Relaxed structures from a DFT study of Al on Hf's site in a stack of amorphous HfO2 between Ru(0001) electrodes

They can include metastable forms and reference structures, such as a clean host or a free molecule. Learned potentials proposed many of the starting structures, and made any amorphous part.

A periodic cell (AlHf42O86Ru75), relaxed in HSE06:
204
Lattice="9.7515 0 0 0.3751 9.7442 0 0.8912 0.2495 27.3937" pbc="T T T"
Ru 4.929 1.599 0.03
Ru 4.536 8.729 0.004
Ru 9.398 0.299 0.103
Ru 2.219 0.92 0.118
Ru 7.49 2.242 0.112
Ru 2.922 3.439 0.068
Ru 5.698 4.123 0.091
Ru 8.232 4.773 0.142
Ru 9.004 7.347 0.079
Ru 1.878 8.095 0.065
Ru 0.352 2.79 0.186
Ru 2.636 5.032 2.032
Ru 3.389 7.603 2.047
Ru 6.011 8.266 2.045
Ru 3.76 0.453 2.088
Ru 6.377 1.11 2.065
Ru 4.5 3.068 2.071
Ru 5.247 5.693 2.054
Ru 7.87 6.308 2.084
Ru 0.76 6.951 2.069
Ru 8.615 8.895 2.096
Ru 1.514 9.551 2.094
Ru 9.001 1.758 2.16
Ru 1.874 2.413 2.186
Ru 7.136 3.691 2.184
Ru 9.759 4.372 2.169
Ru 9.362 0.228 4.222
Ru 2.278 0.866 4.209
Ru 4.887 1.538 4.204
Ru 7.497 2.17 4.234
Ru 0.364 2.85 4.224
Ru 3.01 3.557 4.213
Ru 5.601 4.189 4.184
Ru 8.259 4.815 4.229
Ru 1.173 5.471 4.208
Ru 3.76 6.082 4.213
Ru 6.372 6.751 4.21
Ru 9.015 7.403 4.228
Ru 1.873 8.039 4.229
Ru 4.511 8.704 4.207
Ru 7.12 9.337 4.201
Ru 1.875 2.393 6.249
Ru 3.737 0.437 6.347
Ru 6.371 1.105 6.339
Ru 8.997 1.749 6.329
Ru 4.5 3.1 6.333
Ru 7.079 3.715 6.316
Ru 9.752 4.386 6.328
Ru 7.874 6.292 6.329
Ru 3.381 7.611 6.327
Ru 1.487 9.549 6.34
Ru 2.638 5.023 6.385
Ru 5.264 5.671 6.381
Ru 0.745 6.972 6.362
Ru 5.974 8.25 6.353
Ru 8.609 8.912 6.368
Ru 4.929 1.632 8.339
Ru 7.398 2.227 8.323
Ru 0.448 2.855 8.272
Ru 2.98 3.429 8.339
Ru 9.376 0.204 8.443
Ru 2.237 0.889 8.371
Ru 5.616 4.124 8.356
Ru 8.281 4.637 8.373
Ru 1.15 5.488 8.428
Ru 8.948 7.385 8.4
Ru 1.89 8.085 8.355
Ru 4.452 8.678 8.393
Ru 7.03 9.406 8.378
Ru 3.764 6.111 8.487
Ru 6.444 6.793 8.456
O 1.748 2.403 9.895
O 8.771 3.588 10.29
O 7.648 7.172 10.266
O 6.395 0.358 10.411
O 1.243 5.413 10.579
O 9.212 0.339 10.654
O 3.7 6.051 10.757
Hf 8.899 5.577 10.94
Hf 2.049 7.366 10.985
Hf 2.862 3.968 11.118
Hf 9.823 2.175 11.207
Hf 5.676 6.392 11.202
Hf 4.483 0.316 11.251
O 4.079 2.281 11.431
Hf 8.11 8.923 11.391
O 7.018 5.069 11.668
O 3.022 9.099 11.66
O 9.759 7.456 11.78
O 5.998 8.193 11.999
O 1.345 3.321 12.259
O 3.721 4.397 12.833
O 9.215 5.065 12.885
O 2.295 7.002 13.074
O 4.568 0.512 13.208
O 9.335 1.737 13.187
O 7.773 9.386 13.312
O 5.577 6.161 13.438
O 6.337 3.073 13.602
Hf 4.458 2.555 13.702
Hf 7.33 4.773 13.825
Hf 2.885 9.341 13.785
O 2.375 1.607 13.854
Hf 10.033 6.679 13.865
Al 6.298 7.957 13.875
O 7.911 6.941 14.117
Hf 0.944 2.969 14.329
Hf 3.683 5.96 14.294
O 4.408 8.109 14.405
O 0.829 8.745 14.366
O 1.561 5.037 14.553
Hf 8.518 0.606 14.739
O 8.875 3.73 15.088
O 4.227 4.204 15.225
O 4.501 1.6 15.649
O 6.431 8.391 15.694
O 6.973 5.148 15.795
O 10.047 1.47 15.884
O 9.729 6.573 15.929
O 2.797 9.467 15.853
O 7.42 1.572 16.118
O 2.779 6.791 16.072
O 2.013 3.139 16.234
O 8.939 8.96 16.334
Hf 4.785 9.425 16.368
Hf 1.216 8.367 16.54
Hf 1.507 5.155 16.645
Hf 7.618 6.954 16.584
Hf 4.12 3.158 16.935
Hf 7.94 3.542 16.882
Hf 1.036 1.983 17.732
O 5.449 6.516 17.729
Hf 7.635 0.302 17.846
O 5.964 3.544 17.783
O 10.003 4 17.826
O 3.211 4.813 17.8
O 5.64 0.555 17.908
O 1.277 6.767 18.035
O 7.988 5.375 18.052
O 3.959 8.802 18.096
O 3.088 1.822 18.227
O 1.091 9.664 18.15
O 8.564 2.066 18.414
Hf 3.478 6.82 18.389
O 7.685 8.073 18.355
Hf 6.102 5.177 19.049
Hf 4.392 0.695 19.551
Hf 9.58 5.506 19.608
O 8.716 9.791 19.965
O 4.342 5.968 20.096
O 2.563 7.593 20.061
O 1.566 4.824 20.229
Hf 1.127 9.004 20.174
O 7.39 6.178 20.34
O 10.451 1.546 20.442
O 9.603 7.426 20.371
O 5.587 8.636 20.362
O 8.612 3.973 20.482
O 6.146 1.371 20.598
Hf 7.578 8.178 20.563
O 5.802 4.039 20.715
Hf 8.406 2.018 20.768
O 3.295 9.739 20.793
O 3.617 2.505 20.884
Hf 3.128 4.558 21.322
Hf 4.092 7.731 21.439
Hf 2.064 1.425 22.063
Hf 7.093 5.044 22.062
Hf 5.332 2.414 22.156
O 1.29 9.238 22.21
O 5.831 6.759 22.342
O 7.316 2.996 22.474
O 2.904 6.245 22.469
O 7.827 8.545 22.596
O 8.917 1.286 22.721
O 1.958 3.427 22.72
O 8.905 5.663 22.674
O 4.004 1.136 23.008
O 4.686 4.175 22.974
O 4.068 8.311 23.442
Hf 9.46 9.099 23.512
O 1.739 1.258 24.168
O 6.905 5.241 24.202
Hf 7.983 2.178 24.332
Hf 2.578 6.899 24.348
Hf 6.053 7.35 24.266
O 10.318 7.42 24.269
O 5.982 2.311 24.468
O 9.33 3.625 24.626
Hf 9.076 5.769 24.592
Hf 1.618 3.224 24.722
Hf 3.924 9.969 24.759
Hf 5.263 4.181 24.936
O 8.428 0.384 25.144
O 1.599 5.297 25.139
O 4.516 6.223 25.136
O 7.816 7.295 25.301
O 5.638 9.049 25.345
O 3.51 3.356 25.414
O 2.645 8.571 25.473
Ru 4.637 6.309 27.347
Ru 1.939 5.618 27.366
Ru 7.361 6.99 27.365
Ru 8.084 9.655 27.378

A periodic cell (AlHf42O86Ru75), relaxed in HSE06:
204
Lattice="9.7515 0 0 0.3751 9.7442 0 0.8912 0.2495 27.3937" pbc="T T T"
Ru 4.923 1.571 0.036
Ru 4.553 8.696 0.004
Ru 9.407 0.27 0.1
Ru 2.253 0.895 0.122
Ru 7.499 2.22 0.114
Ru 2.932 3.413 0.064
Ru 5.699 4.091 0.092
Ru 8.25 4.744 0.135
Ru 9.016 7.33 0.078
Ru 1.886 8.076 0.067
Ru 0.353 2.766 0.185
Ru 2.648 5.004 2.035
Ru 3.399 7.578 2.048
Ru 6.025 8.235 2.044
Ru 3.774 0.422 2.091
Ru 6.389 1.084 2.076
Ru 4.51 3.039 2.076
Ru 5.26 5.66 2.052
Ru 7.876 6.277 2.083
Ru 0.769 6.921 2.066
Ru 8.628 8.871 2.093
Ru 1.518 9.526 2.101
Ru 9.006 1.727 2.168
Ru 1.887 2.382 2.184
Ru 7.147 3.662 2.183
Ru 9.767 4.345 2.164
Ru 9.371 0.198 4.22
Ru 2.302 0.834 4.209
Ru 4.896 1.495 4.206
Ru 7.502 2.142 4.235
Ru 0.372 2.824 4.224
Ru 3.019 3.524 4.218
Ru 5.619 4.165 4.195
Ru 8.27 4.79 4.24
Ru 1.182 5.433 4.202
Ru 3.767 6.054 4.2
Ru 6.383 6.726 4.213
Ru 9.017 7.37 4.218
Ru 1.892 8.011 4.22
Ru 4.523 8.673 4.219
Ru 7.121 9.299 4.208
Ru 1.888 2.352 6.244
Ru 6.385 1.066 6.345
Ru 9.007 1.724 6.319
Ru 4.513 3.048 6.335
Ru 7.103 3.678 6.325
Ru 9.762 4.353 6.331
Ru 0.741 6.929 6.317
Ru 1.5 9.526 6.33
Ru 3.748 0.399 6.375
Ru 2.641 4.976 6.369
Ru 5.286 5.635 6.361
Ru 7.878 6.267 6.369
Ru 3.391 7.572 6.351
Ru 6 8.215 6.393
Ru 8.604 8.875 6.358
Ru 7.428 2.201 8.325
Ru 0.469 2.827 8.267
Ru 5.638 4.066 8.349
Ru 1.824 8.048 8.322
Ru 9.373 0.176 8.434
Ru 2.224 0.874 8.373
Ru 4.955 1.622 8.353
Ru 2.997 3.368 8.351
Ru 8.296 4.624 8.411
Ru 1.132 5.474 8.427
Ru 3.763 6.022 8.393
Ru 9.076 7.378 8.36
Ru 7.018 9.362 8.424
Ru 6.503 6.768 8.492
Ru 4.483 8.538 8.483
O 1.766 2.444 9.92
O 8.803 3.66 10.367
O 6.17 0.163 10.509
O 3.652 5.884 10.469
O 9.133 0.453 10.618
O 1.215 5.568 10.597
O 7.203 7.199 10.602
O 4.448 8.125 10.693
Hf 2.365 7.53 10.897
Hf 8.801 5.684 10.983
Hf 4.194 0.432 11.111
Hf 2.833 4.06 11.073
Hf 9.869 2.227 11.218
Hf 5.482 6.247 11.334
Hf 8.141 8.951 11.322
O 4.012 2.41 11.619
O 2.591 9.502 11.735
O 6.974 5.046 11.875
O 9.563 7.492 11.865
O 1.41 3.378 12.304
O 4.049 4.763 12.634
O 9.293 5.05 12.875
O 4.703 0.279 13.041
O 2.363 7.151 13.018
O 9.345 1.758 13.2
O 5.454 6.968 13.191
O 7.602 9.304 13.262
Hf 4.527 2.675 13.675
O 6.423 3 13.672
Hf 2.658 9.448 13.83
O 2.464 1.683 13.895
Hf 7.501 4.712 13.9
Hf 9.985 6.713 13.86
Al 5.93 8.602 13.897
Hf 0.972 3.014 14.313
Hf 3.659 6.156 14.273
O 7.982 6.765 14.327
O 10.498 8.789 14.367
O 1.641 5.129 14.504
O 4.181 8.359 14.643
Hf 8.433 0.631 14.73
O 4.202 4.27 15.083
O 8.959 3.847 15.153
O 4.519 1.666 15.575
O 6.342 8.566 15.685
O 9.96 1.561 15.822
O 6.854 5.063 15.788
O 9.793 6.616 15.962
O 2.6 9.654 15.983
O 7.383 1.614 16.104
O 2.762 6.851 16.093
O 2.023 3.174 16.181
O 8.903 9.02 16.308
Hf 4.625 9.552 16.447
Hf 7.444 6.937 16.512
Hf 1.489 5.187 16.618
Hf 1.135 8.366 16.602
Hf 4.136 3.222 16.872
Hf 7.952 3.541 16.931
Hf 1.047 1.962 17.639
O 3.229 4.844 17.738
O 5.474 6.542 17.661
Hf 7.586 0.303 17.848
O 5.948 3.554 17.805
O 10.028 3.983 17.819
O 5.602 0.603 17.934
O 7.982 5.387 18.006
O 3.128 1.832 18.135
O 1.279 6.745 18.079
O 3.907 8.812 18.146
O 1.02 9.682 18.188
O 7.669 8.086 18.324
O 8.557 2.065 18.397
Hf 3.455 6.841 18.393
Hf 6.099 5.199 19.046
Hf 4.4 0.767 19.601
Hf 9.593 5.535 19.59
O 8.679 9.808 19.98
O 4.352 5.992 20.059
O 2.552 7.608 20.08
O 1.573 4.848 20.23
Hf 1.121 9.03 20.212
O 7.41 6.191 20.305
O 9.596 7.451 20.376
O 5.59 8.688 20.365
O 10.435 1.549 20.5
O 8.621 3.99 20.455
O 6.148 1.414 20.618
Hf 7.568 8.188 20.57
O 5.821 4.07 20.71
Hf 8.407 2.035 20.778
O 3.288 9.763 20.805
O 3.631 2.518 20.876
Hf 3.118 4.568 21.343
Hf 4.099 7.754 21.435
Hf 7.127 5.065 22.043
Hf 2.072 1.438 22.093
Hf 5.351 2.453 22.19
O 1.281 9.25 22.245
O 5.843 6.774 22.295
O 7.346 3.033 22.473
O 2.92 6.266 22.466
O 7.791 8.522 22.639
O 8.866 1.263 22.735
O 1.973 3.44 22.727
O 8.938 5.69 22.656
O 4.019 1.161 23.017
O 4.694 4.206 22.97
O 4.096 8.332 23.429
Hf 9.443 9.095 23.542
O 1.756 1.276 24.183
O 6.927 5.281 24.171
Hf 6.107 7.389 24.218
Hf 7.995 2.195 24.346
O 10.345 7.433 24.282
O 5.996 2.343 24.441
Hf 2.613 6.913 24.353
O 9.349 3.643 24.603
Hf 9.106 5.78 24.579
Hf 3.577 0.241 24.774
Hf 1.637 3.237 24.76
Hf 5.291 4.227 24.944
O 1.618 5.313 25.133
O 4.557 6.255 25.124
O 8.446 0.398 25.17
O 7.849 7.309 25.299
O 5.665 9.056 25.34
O 3.539 3.406 25.399
O 2.679 8.58 25.473
Ru 4.658 6.299 27.342
Ru 1.946 5.592 27.367
Ru 7.368 6.975 27.361
Ru 8.091 9.628 27.391
